DFT results

the Pd4TaMg3 (110) surface [P4/mmm] (8.3 Å film) was studied in DFT (PBEsol), where its mean density of states in a window of roughly ±0.2 eV centred on E_F equals 0.601 states/eV per atom.
Within r2SCAN+D3(BJ)-ATM, the AgYS2 (100) surface [C2] (13.3 Å film) is found to have a calculated smallest valence-to-conduction band gap at the same k-point of 1.972 eV.
the V7Ge (100) surface [I4/mmm] (6.3 Å film) was studied in DFT (r2SCAN), where its mean distance to the closest neighbouring atom equals 2.492 Å, its separation of the film's two opposite outermost atomic planes equals 4.300 Å and its shortest interatomic distance d_min equals 2.438 Å.
Within HSE03, InCuPdRh [F-43m] is found to have a bulk modulus B_0 of 160 GPa.
Within DFT-LDA, N_i⁰ in Sn12LaCa3 [P4/mmm] (32-atom cell) is found to have a mean density of states in a window of roughly ±0.4 eV centred on E_F of 0.436 states/eV per atom.
V_Ga⁰ (site 1 of 4) in Ga9NAs8 [P31m] (36-atom cell, from the pure elements) was studied in PET-OMat-S (machine-learned potential), where its defect formation enthalpy ΔH_f equals 2.72 eV.
Within DFT (r2SCAN), the (101) surface of CaLa2Cu2O6 [I4/mmm] (7.4 Å film) is found to have a WF of 4.26 eV.
Within DFT (r2SCAN), SnAuSb2 [I-42d] is found to have a unit-cell edge length a of 6.410 Å, a unit-cell parameter c of 12.63 Å, a theoretical density of 7.155 g/cm³, a mean distance to the closest neighbouring atom of 2.718 Å and a shortest interatomic distance d_min of 2.670 Å.